Computed values

Crystal; Symmetry; Case; Method; Result
Pb4SSeTe2; Cm; -; HSE06; calculated E_g (direct) 1.403 eV
NaLiV2Se3S; C2/m; -; HSE06; "calculated E_g (direct) 0.771 eV; hole eff. mass (directional harmonic avg.) 1.157 m_0"
AgAu7CuSn2; Cm; -; r2SCAN; "shortest Ag–X distance (X in the first shell) 2.807 Å; maximum first-shell bond length around silver 3.403 Å"
NiPtTe10; C2/m; -1% biaxial strain in the (001) plane; r2SCAN; "maximum first-shell bond length around nickel 2.630 Å; out-of-plane strain normal to (001) 0.637 %"